Simulation summary

When the band of the Si-H stretch of SiH bonded to three Ge (mixed with the Si-H stretch of SiH bonded to two Ge and Si; one mode per cell) at the reacting site before the step Si-H* + Hf(NMe2)4 → Si-Hf(NMe2)3* + HNMe2 on H-passivated Si0.5Ge0.5(100)-2×1 surface with one H atom per dimer atom (cell covering 1.2 square nanometres) is calculated with r2SCAN+rVV10 (remark: not checked against measurements; this method's intensities are noisy on Si and Ge, and weak ones by twofold or more; one random arrangement of the alloy), the I_IR per cell (E ⊥ surface) is 8.4 km/mol.

When a slab model of the monoclinic HfO2 (-101) surface (P21/c, free-standing, 8 cation layers) (NH3 adsorbed on both faces, 3 per 35 Å² on each) is calculated with r2SCAN+rVV10 (remark: not checked against measurements; some molecules are loosely bound and turn easily; sensitive to the arrangement of H; the k-mesh can miss a band edge), the depth of the bulk conduction band minimum below the higher of the two surface vacuum levels is 0.12 eV and the χ (bulk CBM, lower-E_vac side) is -0.40 eV.

We ran r2SCAN with spin–orbit coupling on TiPdSi in Pnma (r2SCAN structure, axes b < a < c) and found that its ballistic conductance per unit area across the (111) plane is 0.0733 ×10¹⁵ S/m².

We ran rev-vdW-DF2 on an ordered monolayer of the aminosilane C22H49NSi (O-H* + R-SiMe2(NMe2) → O-SiMe2R* + HNMe2, R = octadecyl) on α-quartz SiO2(0001) with 9.7 geminal silanols per nm² (1.95 molecules per nm², 2 per cell) (remark: this kind of calculation missed its lab check; such changes were mostly too negative) and found that its coating-induced work function change Δφ from the vacuum level shift under flat-band conditions is -0.90 eV.